First-principles data

SevenNet-0 (machine-learned potential) run on trigonal Bi₂AcLi₂Ag (P-3m1) finished: lowest zone-center optical phonon frequency (negative if imaginary) = 26.75 1/cm
EAM (force field) run on monoclinic Al₅Cu₂NiPt₂ (Cm) (remark: doubtful: it relaxed to a cell whose proportions differ from the given one's by over 8%) finished: lowest zone-center optical phonon frequency (negative if imaginary) = -46.78 1/cm
DFT-PBEsol run on orthorhombic Nb₃C₄ (Immm) finished: lowest zone-center optical phonon frequency (negative if imaginary) = 61.78 1/cm
HSE06+D3(BJ) run on monoclinic C₈H₈N₂O₂ (C2/c) finished: lowest zone-center optical phonon frequency (negative if imaginary) = 58.89 1/cm
EAM (force field) run on trigonal Ag₂Au₇ (P-31m) finished: lowest zone-center optical phonon frequency (negative if imaginary) = 45.62 1/cm
DFT-PBEsol run on monoclinic BiCa₂SbO₆ (C2/m), lattice parameters set to Ba₂BiSbO₆ values finished: lowest zone-center optical phonon frequency (negative if imaginary) = 43.37 1/cm, mean electronic dielectric constant ε∞ = 5.339, long-wavelength index of refraction (isotropic average) = 2.311
rVV10 run on orthorhombic GeH₃Cl (Cmc2₁), at 1 GPa finished: lowest zone-center optical phonon frequency (negative if imaginary) = 56.11 1/cm
DFT-PBEsol run on orthorhombic Cu₃MnTe₂Se₂ (Cmm2) finished: lowest zone-center optical phonon frequency (negative if imaginary) = 57.48 1/cm
DFT-r2SCAN run on tetragonal Pt₄ScEu₃ (P4/mmm) finished: lowest zone-center optical phonon frequency (negative if imaginary) = 34.02 1/cm
DFT-PBEsol run on rhombohedral ULi₆O₆ (R-3m), +2% uniaxial deformation along [1-100] finished: lowest zone-center optical phonon frequency (negative if imaginary) = 29.33 1/cm, mean electronic dielectric constant ε∞ = 3.208, long-wavelength index of refraction (isotropic average) = 1.791
MACE-MPA-0 (machine-learned potential) run on trigonal Ge₉Si₂C (P3m1) finished: lowest zone-center optical phonon frequency (negative if imaginary) = 41.26 1/cm
Stillinger-Weber (force field) run on trigonal Hg₈SSe₇ (P3m1) finished: lowest zone-center optical phonon frequency (negative if imaginary) = 17.01 1/cm
DFT-HSE06 run on tetragonal AlNi₂Ti (P4/mmm) finished: lowest zone-center optical phonon frequency (negative if imaginary) = 145.7 1/cm
DFT-PBEsol run on tetragonal Ag₂Au₅Mg (I4/mmm) finished: lowest zone-center optical phonon frequency (negative if imaginary) = 54.91 1/cm
DFT-r2SCAN run on trigonal Pb₂ZnPt₂ (P-3m1) finished: lowest zone-center optical phonon frequency (negative if imaginary) = 59.45 1/cm
PET-OMat-S (machine-learned potential) run on orthorhombic Al₅NiPdSr (Imm2) finished: lowest zone-center optical phonon frequency (negative if imaginary) = 64.92 1/cm